* Mg/Ge co-substituted GaN in the layered hexagonal phase, kept flat, with cation-site fractions of 12.5% and 12.5%, respectively, stress-free, one quasi-random Ga36Mg6Ge6N48 cell: DFT (LDA) (remark: not checked against measurements) a-axis lattice constant 3.311 Å, c-axis lattice parameter 4.570 Å
* gas-phase conversion of Mo(NH₂)F₅ to Mo(NH₂)₂F₄ via protonolysis by NH₃ with release of HF: PW6B95-D3(BJ)//ωB97X-D3(BJ) (remark: the same calculation in ωB97M-V missed its lab check on activation energies) activation enthalpy at 298 K relative to the separated reactants on the singlet surface 36.8 kJ mol⁻¹
* amorphous-phase InGaZnO₄ with a clean, unfunctionalized surface, etch step NF3(g) → F (on 2 Zn) + NF2 (on 1 O) (NF3 breaking its N-F bond), 1.16 nm² cell: r2SCAN+rVV10 (remark: one patch of a glass that a learned potential made; so low a frequency is only rough) lower bound on the wavenumber of the unstable (imaginary) mode at the TS 105 cm-1
* Ru_Ni at the CSL interface between NiAl(110) and wurtzite AlN(0001̄) with N termination of the AlN, one solute atom per 0.93 nm², matched at 8:11 surface cells, rotated by 12.4°, AlN strained by 3.7% and -2.7%: DFT-r2SCAN (remark: this method missed its lab check; an idealized interface, with no sites tried inside the AlN; the conductor would break within itself first) Rice-Wang ΔW_sep per solute, solute retained on the cleaved NiAl surface (< 0 embrittling) 0.26 eV, ΔW_sep (solute on the NiAl fracture surface) 0.04 J/m2
* gas-phase conversion of SiH₂(OCH₃)₂ to SiH₃OCH₃ via protonolysis by H₂ with release of CH₃OH: r2SCAN-D4//ωB97X-D3(BJ) (remark: the same calculation in ωB97M-V missed its lab check on activation energies) activation enthalpy at 298 K relative to the separated reactants on the singlet surface 203.4 kJ mol⁻¹
* aqueous-phase hydrolysis of the Ga-N linkage by water in the Ga(OH)F(H₂O)-NHGa(OH)₂(H₂O) cluster representing GaN, 3 further explicit waters, in pure water, hydrolysis: PBE0-D3(BJ)/SMD//B3LYP-D4 (remark: this method missed its lab check; the metal has fewer neighbors than in many solids, so may react far more easily than its film; the metal may hold too few waters; ωB97M-V's barriers on metals are below measured ones; forms with a further bridge, which can be much lower, were left out) ΔG‡(25 °C, largest rise from reactants or any earlier minimum) 59.1 kJ mol⁻¹, log10(k_Eyring/s⁻¹) per bond at 25 °C in pure water 2.4
* OH-terminated α-Al₂O₃(0001) (hydroxylated, 15.3 bridging groups per nm²), etch step *Al + *OH + HF(g) + HF(g) → *Al-F + HF(g) + H2O(g) (HF turning OH into H2O, with a second HF as the proton's relay), 1.37 nm² cell: rev-vdW-DF2//r2SCAN+rVV10 (remark: not checked against measurements; a barrierless path may exist; a higher saddle may lie on the way; a lower path may exist; a surface atom is also pulled from its site; the saddle covers only a later part of the step) intrinsic activation energy (relative to the adsorbed reactant) 1.64 eV, relative energy of the transition state, with the separated reactants as zero 0.07 eV
* cubic indium(III) phosphide (InP) [F4̄3m], Si substituting for P at the In core of a 90° Shockley partial, Burgers vector 1/6⟨112⟩, line along ⟨110⟩, glide plane (111), core structure: glide set, with the double-period reconstruction, one defect per 16.7 Å of line: dielectric-dependent r2SCAN hybrid on r2SCAN geometries (remark: the same calculation in r2SCAN missed its lab check in Si; includes the potential of a charged line, which depends on the cell) E_b to the dislocation, attraction positive, E_F − E_VBM = 64% of E_g, q = +1 at the core and -1 in the bulk 0.49 eV
* SiO₂/Si(001) at 1.5% biaxial tensile strain, O atom (bonded to 2 Si at 1.62 to 1.69 Å with an angle of 154°; 2.2 Å from the defect's centre; 1.9 Å into the Si from the interface) at a Si vacancy (charge -1; spin moment 1 μB; 2.1 Å into the Si from the interface) in a stack: PBEsol ΔSCF on HSE06 geometries (remark: atoms' shifts narrowly missed their lab check; one small model of the interface; the mean of any spin-split line; atoms move off their sites; includes this model's interface dipole) O 1s core-electron binding energy shift (ΔCEBE), zeroed at the interior average of the amorphous SiO₂ film without the defect -2.27 eV
* (111) facet of In₂O₃ in the bixbyite structure, hydroxylated to 3.4 bridging OH per nm², surface In atom (bonded to 5 O, and to O of the adsorbate; 1.4 Å below the adsorbate-free surface's top heavy atom; one of 2 alike) beside the adsorbed product of the step OH* + HCOOH → O2CH* + H2O, coverage 0.56 per nm²: r2SCAN ΔSCF on r2SCAN+rVV10 geometries (remark: the product may have lower forms) In 3d5/2 binding energy shift relative to the substrate peak 0.15 eV, initial-state term of ΔE_B(In 3d5/2) relative to the substrate line 0.01 eV, final-state component of the In 3d5/2 CLS (referenced to the substrate line) 0.14 eV
* amorphous indium zinc oxide with an atomic In:Zn ratio of 1:2, O atom (neighbours Zn at 1.98 Å (which has 4 O), Zn at 1.99 Å (4 O), Zn at 2.00 Å (4 O), In at 2.08 Å (5 O); 2.38 Å from the defect) at an O vacancy (charge +2; the missing O was bonded to 2 In and 2 Zn; nearest metals In at 2.4 Å, Zn at 2.5 Å, Zn at 2.7 Å, In at 2.8 Å and Zn at 2.9 Å): LAK ΔSCF on r2SCAN geometries (remark: not checked against measurements; a learned potential made the glass; includes a lasting rearrangement of the glass; without the cell's charged background, about 0.2 eV higher per unit of positive charge) O 1s XPS binding energy shift vs. the mean over O atoms in the defect-free film 0.11 eV
* isolated TiO₂(101) slab of 6 cation layers cleaved from bulk anatase (I41/amd), 2×1 cell, bare, doped with 1 Ca for Ti and 1 O vacancy per 39 Å² cell, dopants in the second cation layer: r2SCAN+rVV10 (remark: this method missed its lab check) Ca segregation energy from the middle of the slab, negative values favourable -0.062 eV per Ca
* OH-terminated α-cristobalite SiO₂(101) with 4.9 single Si-OH groups per nm², band of the Zr-O stretch of OH bonded to Zr (mixed with the bend of OH bonded to Zr; 2 modes per cell) at the reacting site before the step Zr-O-H* + HfCl4 → Zr-O-HfCl3* + HCl (earlier: ZrCl4 binds at O-H and loses Cl as HCl, then H2O replaces the grafted group's Cl with OH, releasing HCl (three times)), 1.6 nm² cell: rev-vdW-DF2 (remark: not checked against measurements; less sure, as it couples to atoms that were held) infrared intensity per cell for polarization perpendicular to the surface 4.5 km/mol
* H-covered 4H-SiC(000-1), reaction NH2(g) + H* → NH3(g) (abstraction by a radical) at a surface C atom, 0.98 nm² cell: RPBE//r2SCAN+rVV10 (remark: not checked against measurements) adsorption energy E_ads of the reactant (negative = exothermic) 0.03 eV, E(separated products) − E(separated reactants) -0.51 eV, reaction energy ΔE from non-interacting reactants to adsorbed products, desorption not included -0.52 eV, gaseous product desorption energy 0.01 eV
* gallium(III) nitride (GaN), lithium-for-gallium substitution complexed with an iron-for-gallium substitution, charge -2, Cs symmetry, local vibrational mode: the 4th highest of 9, in a phonon gap: DFT-r2SCAN (remark: its lab check passed, but had no case like this) harmonic vibrational wavenumber 510 cm-1, harmonic vibrational frequency with one ¹⁴N atom 2.02 Å from the defect's Li replaced by ¹⁵N 506 cm-1
* the gas-phase ion-pair formation e⁻ + MgCp(NHtBu) → MgCp⁻ + NHtBu⁺ (rearranged) + e⁻: ωB97M-V//ωB97X-D3(BJ) (remark: not checked against measurements) thermodynamic threshold energy at 0 K 7.26 eV
* B1-phase Al₀.₇₅Sc₀.₂₅N with Ca occupying 8.33% and Hf occupying 8.33% of cation sites, stress-free, one quasi-random Al28Sc12Hf4Ca4N48 cell: HSE06 on r2SCAN+rVV10 geometries (remark: this method missed its lab check) theoretical bandgap (counting any defect levels) 1.8 eV
* ordered Hf₀.₅Zr₀.₅O₂ [Pc], oxygen-site vacancy complexed with a tantalum-for-hafnium substitution, polar orthorhombic phase, Hf and Zr in alternate (001) planes, charge 0, spin 1/2, on the O site with 2 Hf and 2 Zr at a mean 2.19 Å, about C1 symmetry, nucleus: Hf with 6 O at 2.02 to 2.23 Å, 3.52 Å from the atom with the most spin: DD-PBE0 on HSE06 geometries Voronoi atomic spin population ρ 0.013 electrons
* elementary step N₂H₄* ⟶ NH₂NH* + H* on a Ru(0001) surface precovered with 2,3-dimethylbutadiene at 1.3 nm⁻², 1.59 nm² cell, dmbd: 2,3-dimethylbutadiene: optB88-vdW//rev-vdW-DF2 (remark: the same calculation in rev-vdW-DF2 missed its lab check on clean surfaces' barriers; any barrier to entering the layer is left out) transition-state energy referenced to the vapor-phase reactant -0.46 eV
* magnesia (MgO), interstitial hydrogen complexed with a scandium-for-magnesium substitution, in its lowest form at each charge: DFT-HSE06 (remark: the pair may not be bound; not checked against measurements) change in defect formation energy at -1.5% volumetric strain under hydrostatic deformation, charge state +2, Fermi level at the VBM 170 meV, change in defect formation energy at +1.5% volumetric strain under hydrostatic deformation, charge state +2, Fermi level at the VBM -165 meV, strain-induced change in formation energy of the defect in charge state +2 with the Fermi level at the valence band maximum, most favourable orientation, (001) biaxial strain of -2% 409 meV, strain-induced change in formation energy of the defect in charge state +2 with the Fermi level at the valence band maximum, most favourable orientation, (001) biaxial strain of +2% -254 meV, formation energy at -1% strain under [110] uniaxial stress relative to the unstrained crystal, charge state +2, energetically most favourable orientation, Fermi level at the valence band maximum 120 meV, formation energy at +1% strain under [110] uniaxial stress relative to the unstrained crystal, charge state +2, energetically most favourable orientation, Fermi level at the valence band maximum -5 meV
* an N dangling bond (backed by two Si and one Ga) with added H near the interface of Si3N4 on the polar faces of Al0.25Ga0.75N, 1.1 Å into the amorphous Si3N4 from interface 1, the metal face, (0001), of Al0.25Ga0.75N against Si3N4: DFT-HSE06 (remark: one site in one model; a lower structure may be missing; not checked against measurements) reaction energy ΔE of passivation by atom exchange with H₂ molecules, for a Fermi level in the middle of the Al₀.₂₅Ga₀.₇₅N band gap (ΔE < 0 if exothermic) -1.81 eV
* Ti(N(CH3)2)2Cl2 adsorbed on Si-terminated C54-TiSi2(111) precovered with 17.6 Ti per nm², 1.36 nm² cell: r2SCAN+rVV10//rev-vdW-DF2 (remark: the same calculation in rev-vdW-DF2 missed its lab check on clean surfaces; the program warned about an electronic state; an adsorbed state may be short-lived; it may split as it lands) adsorption energy E_ads (negative = bound) -4.81 eV, weakening of adsorption relative to the clean surface (positive if weaker) -2.96 eV
* Mg-substituted ZnS in the zinc blende structure, with a Mg cation site fraction of 25%, stress-free, one quasi-random Zn36Mg12S48 cell: DFT-PBEsol (remark: not checked against measurements) energy difference from the wurtzite phase, E − E_wurtzite 0.5 meV per formula unit
* cubic trinickel silicide (Ni₃Si) [Pm3̄m], Mo impurity, rich limits set by the pure elements or spontaneous vacancies, ignoring other compounds: PBEsol on r2SCAN geometries (remark: not checked against measurements) Q_int (equilibrium, Ni-rich, from the most stable site) 6.53 eV, Q_int (equilibrium, Si-rich, from the most stable site) 5.48 eV